First-principles data

We ran r2SCAN, of the electrons alone, at long wavelengths on Ba2LuNbO6 (space group Fm-3m) and found that its refraction index is 2.132 and its linear birefringence is 0.000.
When SrZn(CN2)2 (space group I-42d) is calculated with r²SCAN, the density is 3.52 g/cc, the formation energy with respect to competing phases is -3 meV per atom and the E$_{coh}$ is 5.28 eV per atom.